First-principles data

PSb3Si2Zn2 (space group No. 5) by r²SCAN (remark: no self-trapped carrier was found) => hole self-trapping energy 0.00 eV
Sc4In2O9 (scandium indium oxide) (space group No. 165) by r²SCAN => hole self-trapping energy 0.44 eV, depth of the self-trapped hole's level 1.40 eV
MgPtO3 (magnesium platinum oxide) (space group No. 148) by r²SCAN => hole self-trapping energy 0.08 eV, depth of the self-trapped hole's level 0.57 eV
Cu2Ga2S3Se (space group No. 5) by r²SCAN (remark: no self-trapped carrier was found) => hole self-trapping energy 0.00 eV
Ga2O7Si2 (space group No. 15) by r²SCAN => hole self-trapping energy 0.96 eV, depth of the self-trapped hole's level 2.41 eV, depth of the level of a hole self-trapped on O 2.41 eV
RbAgHfTe3 (rubidium silver hafnium telluride) (space group No. 11) by r²SCAN+rVV10 (remark: no self-trapped carrier was found) => hole self-trapping energy 0.00 eV
zinc-blende GaN (space group No. 216) by r²SCAN+rVV10 (remark: no self-trapped carrier was found) => hole self-trapping energy 0.00 eV
AgBrO3Se (space group No. 2) by r²SCAN+rVV10 => hole self-trapping energy 0.07 eV, depth of the self-trapped hole's level 0.36 eV